First-principles data

When amorphous B0.9Al0.1O1.5 on GaN is calculated with dielectric-dependent PBE0 (remark: a learned potential made the glass), the theoretical insulator band gap is 10.032 eV.

We ran dielectric-dependent PBE0 on amorphous Mg0.6B0.4O1.2 on a 4H-SiC substrate (remark: a learned potential made the glass) and found that its theoretical insulator band gap is 7.502 eV.

When amorphous Ta0.8Y0.2O2.3 on 4H-SiC is calculated with dielectric-dependent PBE0 (remark: a learned potential made the glass), the theoretical insulator band gap is 5.570 eV.

When amorphous Al0.7B0.3O1.5 on 4H-SiC is calculated with dielectric-dependent PBE0 (remark: a learned potential made the glass), the theoretical insulator band gap is 8.161 eV.

When amorphous Al0.9Ta0.1O1.6 on GaN is calculated with dielectric-dependent PBE0 (remark: a learned potential made the glass), the theoretical insulator band gap is 7.155 eV.

We ran dielectric-dependent PBE0 on amorphous Tm2O3 on SiGe (remark: a learned potential made the glass; this method failed its lab check; 4f levels left out) and found that its theoretical insulator band gap is 5.657 eV.

When amorphous Zn0.7Ti0.3O1.3 on a 4H-SiC substrate is calculated with dielectric-dependent PBE0 (remark: a learned potential made the glass), the theoretical insulator band gap is 4.428 eV.

We ran dielectric-dependent PBE0 on amorphous Be0.8Ti0.2O1.2 on a ML MoS2 substrate (remark: a learned potential made the glass; this method failed its lab check) and found that its theoretical insulator band gap is 6.124 eV.

When amorphous GeO2 on an InAs substrate is calculated with dielectric-dependent PBE0 (remark: a learned potential made the glass; this method failed its lab check), the theoretical insulator band gap is 6.645 eV.

We ran dielectric-dependent PBE0 on amorphous Zr0.8Nb0.2O2.1 on GaN (remark: a learned potential made the glass) and found that its theoretical insulator band gap is 5.271 eV.

When amorphous Nb0.7Ti0.3O2.35 on 4H-SiC is calculated with dielectric-dependent PBE0 (remark: a learned potential made the glass), the theoretical insulator band gap is 5.312 eV.

We ran dielectric-dependent PBE0 on amorphous Nd0.9Sc0.1O1.5 on a GaN substrate (remark: a learned potential made the glass; 4f levels left out) and found that its theoretical insulator band gap is 5.150 eV.

We ran dielectric-dependent PBE0 on amorphous BeMgO2 on a GaN substrate (remark: a learned potential made the glass) and found that its theoretical insulator band gap is 6.920 eV.

When amorphous Mg0.8Nd0.2O1.1 on a GaN substrate is calculated with dielectric-dependent PBE0 (remark: a learned potential made the glass; 4f levels left out), the theoretical insulator band gap is 5.478 eV.

We ran dielectric-dependent PBE0 on amorphous Ca2Sm2O5 on GaN (remark: a learned potential made the glass; 4f levels left out) and found that its theoretical insulator band gap is 4.889 eV.

When amorphous Sr0.6Hf0.4O1.4 on a GaN substrate is calculated with dielectric-dependent PBE0 (remark: a learned potential made the glass), the theoretical insulator band gap is 5.570 eV.

When amorphous SiO1.71N0.19 on a Si substrate is calculated with dielectric-dependent PBE0 (remark: a learned potential made the glass; this method failed its lab check), the theoretical insulator band gap is 8.546 eV.

When amorphous B0.8Ti0.2O1.6 on GaN is calculated with dielectric-dependent PBE0 (remark: a learned potential made the glass), the theoretical insulator band gap is 7.388 eV.

When amorphous Dy0.7Al0.3O1.5 on a 4H-SiC substrate is calculated with dielectric-dependent PBE0 (remark: a learned potential made the glass; 4f levels left out), the theoretical insulator band gap is 6.028 eV.

When amorphous Zr0.9Ga0.1O1.95 on a GaP substrate is calculated with dielectric-dependent PBE0 (remark: a learned potential made the glass; this method failed its lab check), the theoretical insulator band gap is 5.646 eV.

We ran dielectric-dependent PBE0 on amorphous Sc0.9Si0.1O0.94N0.4 on a GaN substrate (remark: a learned potential made the glass) and found that its theoretical insulator band gap is 4.181 eV.

When amorphous Si0.6Sr0.4O1.6 on a 4H-SiC substrate is calculated with dielectric-dependent PBE0 (remark: a learned potential made the glass), the theoretical insulator band gap is 7.716 eV.

When amorphous Sc0.8Si0.2O1.6 on a Si substrate is calculated with dielectric-dependent PBE0 (remark: a learned potential made the glass; this method failed its lab check), the theoretical insulator band gap is 6.486 eV.

When amorphous Zr0.6Zn0.4O1.6 on 4H-SiC is calculated with dielectric-dependent PBE0 (remark: a learned potential made the glass), the theoretical insulator band gap is 5.286 eV.